Calculated properties

With r2SCAN+rVV10//rev-vdW-DF2, we obtain for cyclo[CCH2CH2CCHCH2CHCH]* → cyclo[CCCH2CH2CCHCH2CH]* + H* on Ir(100) (remark: the same calculation in rev-vdW-DF2 missed its lab check) an activation barrier relative to the adsorbed reactant of 0.25 eV.
Calculations on the reaction cyclo[CCCCHCHCH]* → CCHCHCHCC* on Si/Ti-terminated C54-TiSi2(131) (axes a < b < c) with r2SCAN+rVV10//rev-vdW-DF2 (remark: the same calculation in rev-vdW-DF2 missed its lab check) yield an activation barrier relative to the adsorbed reactant of 1.26 eV.
Calculations on the reaction SiH2I2* → SiHI2* + H* on Si-terminated TaSi2(10-12) precovered with 11.8 Si per nm² (1.53 nm² cell) with r2SCAN+rVV10//rev-vdW-DF2 (remark: the same calculation in rev-vdW-DF2 missed its lab check on clean surfaces' barriers) yield an activation barrier relative to the adsorbed reactant of 0.42 eV, an ETS − E(separately adsorbed products) of 1.74 eV and an ETS relative to the gas-phase reactant of -0.25 eV.
With rev-vdW-DF2, we obtain for the reaction SiH3N(CH3)2* → N(CH3)2* + SiH3* on Si-terminated MnP-type RhSi(011) (axes b < a < c) precovered with 3.8 N(CH3)2 per nm² (A = 1.58 nm²) (remark: this method missed its lab check on clean surfaces' barriers; an adsorbed state may be short-lived; it may split as it lands; the layer rearranges into a higher form than its reference, and a lower one may exist; only an estimate, as no saddle converged) an activation barrier relative to the adsorbed reactant of 0.27 eV.
With optB88-vdW//rev-vdW-DF2, we obtain for the reaction Rh(acac)(cod)* → Rh(acac)* + cod* on Rh(211) (acac: acetylacetonate, cod: 1,5-cyclooctadiene) (remark: the same calculation in rev-vdW-DF2 missed its lab check; the barrier may be too low, as DFT didn't follow the whole path; the barrier may be far too high, as the path may not begin at the reactant's lowest pose; DFT didn't follow the whole path) an activation barrier relative to the adsorbed reactant of 0.45 eV and an ETS relative to the gas-phase reactant of -3.00 eV.
Calculations on cleavage of fluorine from surface-bound PF2, with PF and F both staying adsorbed, on NiAl(100) terminated by aluminum with r2SCAN+rVV10//rev-vdW-DF2 (remark: the same calculation in rev-vdW-DF2 missed its lab check; an adsorbate has partly split; further bonds break past the saddle) yield an activation barrier relative to the adsorbed reactant of 0.05 eV.
Calculations on the surface reaction CHCHCHCHCHCCHCH* → CHCHCHCHCCHCH* + CH* on η2 CuAl(001) (Al/Cu termination, b < c < a setting) with RPBE//rev-vdW-DF2 yield an activation barrier relative to the adsorbed reactant of 1.71 eV.
Calculations on the dissociation of adsorbed MoOCl4 into adsorbed MoCl4 and O on NH-precovered Mo(321) (10.8 NH per nm²) (A = 1.11 nm²) with r2SCAN+rVV10//rev-vdW-DF2 (remark: the same calculation in rev-vdW-DF2 missed its lab check on clean surfaces' barriers; the layer rearranges into a higher form than its reference, and a lower one may exist; a pose with a barely broken bond is lower; an adsorbed state may be short-lived; only an estimate, as no saddle converged) yield an activation barrier relative to the adsorbed reactant of 0.68 eV.
With r2SCAN+rVV10//rev-vdW-DF2, we obtain for the reaction Ru(chd)(CO)3* → Ru(CO)3* + chd* on Ru(10-15) precovered with 5.9 NH per nm² (1.69 nm² cell, chd: 1,3-cyclohexadiene) (remark: the same calculation in rev-vdW-DF2 missed its lab check on clean surfaces' barriers; the layer rearranges into a higher form than its reference, and a lower one may exist; an adsorbed state may be short-lived; the search may have missed a lower arrangement of the layer; DFT didn't follow the whole path) an activation barrier relative to the adsorbed reactant of 1.39 eV.
With optB88-vdW//rev-vdW-DF2, we obtain for the reaction CHNC* → CH* + CN* on Al/Ru-terminated RuAl(110) (remark: the same calculation in rev-vdW-DF2 missed its lab check) an activation barrier relative to the adsorbed reactant of 0.40 eV.
With rev-vdW-DF2, we obtain for *CH3OH decomposition to *CH3 + *OH over the Si-terminated (021) facet of ZrSi2 (lattice constants c < a < b) (remark: this method missed its lab check; a lower path, on which other bonds change too, may exist) an activation barrier relative to the adsorbed reactant of 1.37 eV and an ETS relative to the gas-phase reactant of 0.62 eV.
Calculations on the decomposition of Al(CH3)3* to Al(CH3)2* + CH3* on I-covered Al/Sc-terminated Al3Sc(111) at 5.2 I/nm² (A = 1.16 nm²) with optB88-vdW//rev-vdW-DF2 (remark: the same calculation in rev-vdW-DF2 missed its lab check on clean surfaces' barriers; the layer rearranges into a higher form than its reference, and a lower one may exist) yield an activation barrier relative to the adsorbed reactant of 0.57 eV, an ETS − E(separately adsorbed products) of 0.71 eV and an ETS relative to the gas-phase reactant of -0.11 eV.
Calculations on the reaction Ni(CH3C(O)CHC(CH2)O)(acac)* → Ni(acac)* + CH3C(O)CHC(CH2)O* on Ni/Si-terminated NiSi(010) (axes b < a < c) (acac: acetylacetonate) with RPBE//rev-vdW-DF2 (remark: the surface itself rearranges; a lower path, on which other bonds change too, may exist; may include a sideways shift of the top layer, which this method favours) yield an activation barrier relative to the adsorbed reactant of 0.40 eV.
Calculations on the reaction SiH2F2* → SiHF2* + H* on Si-terminated Mo5Si3(110) with RPBE//rev-vdW-DF2 (remark: the barrier may be too low, as DFT didn't follow the whole path; it probably has a faster way to split) yield an activation barrier relative to the adsorbed reactant of 0.02 eV and an ETS relative to the gas-phase reactant of -0.54 eV.
With RPBE//rev-vdW-DF2, we obtain for the reaction Hf(NH2)CpCl3* → HfCp(NH)Cl3* + H* on Hf/N-terminated HfN(100) an activation barrier relative to the adsorbed reactant of 1.13 eV.
Calculations on the reaction SiH2(CH3)2* → SiH2CH3* + CH3* on W(110) with r2SCAN+rVV10//rev-vdW-DF2 (remark: the same calculation in rev-vdW-DF2 missed its lab check; it probably has a faster way to split) yield an activation barrier relative to the adsorbed reactant of 0.44 eV and an ETS relative to the gas-phase reactant of -2.30 eV.